Calculated properties

Within RPBE ΔSCF on r2SCAN+rVV10 geometries, a surface Ru atom (bonded to H and 9 Ru, and to C of the adsorbate; 0.1 Å above the adsorbate-free surface's top heavy atom; one of 4 alike) beside reacted HfCp2Me2 (split into C11H13Hf (on Ru) and CH3 (on Ru)) on bare Ru(0001) (coverage 0.99 per nm²) (remark: its lab check passed, but had no case like this; other products may be lower) is found to have a core-level Ru 3d5/2 binding energy (from the Fermi level, calibrated to one measured line) of 279.73 eV and a core-level Ru 3d5/2 binding-energy shift (relative to the substrate's own line) of -0.27 eV.